DFT-r2SCAN run on orthorhombic KRbPdH2 [Cmcm, no. 63] finished: mean separation ⟨d⟩ between potassium and its 5 closest neighbors = 2.950 Å
DFT-r2SCAN run on monoclinic K2Na2SiCN4 [Cm, no. 8] finished: mean separation ⟨d⟩ between potassium and its 5 closest neighbors = 2.780 Å, mean separation ⟨d⟩ between sodium and its 5 closest neighbors = 2.779 Å